Q: What does r2SCAN+U give for BaNiRuO6 in C2?
A: The hole effective mass at 4° from the normal to the bc plane is 4.0 m_0, the effective hole mass along a direction tilted 4° from the c axis is 20 m_0 and the hole effective mass along the b axis is 21 m_0.

Q: What does HSE06 give for C4H12N4O7Zn in #2?
A: The calculated band gap is 5.22 eV.

Task: estimate the HSE06 result for barium titanium sulfide (BaTi10S16) in #2.
Answer: calculated band gap 0.47 eV

Q: What does r2SCAN give for the Yb-Mg-Cu compound YbMg2Cu9 in #194?
A: The plasma frequency ω_p is 4.75 eV, the Fermi-surface rms average of v_F is 5.50 ×10⁵ m/s, the product of resistivity and mean free path is 12.9 ×10⁻¹⁶ Ω m², the minimum unscreened plasma frequency is 3.80 eV, the largest principal value of ω_p is 6.23 eV and the ρλ product along the best axis is 8.31 ×10⁻¹⁶ Ω m².